Simulation summary

According to PBEsol, the (010) surface of TiTa (Cmmm) (13.7 Å film) has a surface energy σ of 2.29 J/m2. At the PBEsol level, a gallium dopant on a hafnium site in SnHfO$_{4}$ (Cmmm) (1 of 4 replaced) shows a calculated largest energy gap near the Fermi level of 2.432 eV and a calculated E$_{LUMO}$ − E$_{HOMO}$ of 0.000 eV.